Simulation summary

Crystal & Space group & System & Method & Remark & Mean electron mass [m_e] \\
\hline
tetragonal Hf$_2$SrBaO$_6$ & P4/mmm & +1% [001] uniaxial strain, lateral dimensions fixed & SCAN & - & 0.48 \\
strontium titanium lead oxide Sr$_{2}$TiPbO$_{6}$ & P4/mmm, No. 123 & - & DFT (PBE) & doubtful: the gap is so narrow that the bands may be inverted & 0.19 \\
Hf$_{2}$GeSiO$_{8}$ & Cmm2, No. 35 & - & DFT (PBEsol) & - & 0.63 \\
MgZn$_{7}$S$_{6}$Se$_{2}$ & P3m1, No. 156 & - & DFT (r2SCAN) & - & 0.19 \\
hexagonal perovskite rubidium nickel chloride & - & - & DFT (r2SCAN) & doubtful & 5.19 \\
zinc-blende aluminum phosphide & F$\bar{4}$3m, No. 216 & (110) biaxial strain, ε = +1.6% & DFT (PBE) & doubtful & 0.34 \\
indium gallium aluminum nitride InGa$_{2}$Al$_{3}$N$_{6}$ & Cm, No. 8 & under 16 GPa & DFT (LDA) & - & 0.28 \\
ordered Sn$_{0.125}$Si$_{0.875}$C & Cm, No. 8 & - & DFT (PBEsol) & - & 0.29 \\
ordered CdSe$_{0.75}$Te$_{0.25}$ & Cm, No. 8 & strained +3.38% in shear between [010] and [100] & WC & - & 0.05 \\
Li2GeTeO6 & R3 & -1.5% biaxial strain in the (11-20) plane, other dimensions held & DFT (PBE) & - & 0.56 \\
lutetium scandate (LuScO$_{3}$) & P3m1, No. 156 & - & DFT (LDA) & - & 0.98 \\
rutile hafnium oxide & - & (001) biaxial strain, ε = -0.8% & rSCAN & - & 0.79 \\
half-Heusler TaFeSb & - & - & DFT (r2SCAN) & - & 0.35 \\
yttrium orthoaluminate (YAlO$_{3}$) & P3m1, No. 156 & - & PBE+U & - & 0.39 \\
yttrium scandium gallium nitride YScGaN$_{3}$ & I4mm, No. 107 & - & DFT (PBEsol) & doubtful & 0.26 \\
strontium hafnium nitride SrHfN$_{2}$ & P4/nmm, No. 129 & under 20 GPa & revTPSS & - & 0.25 \\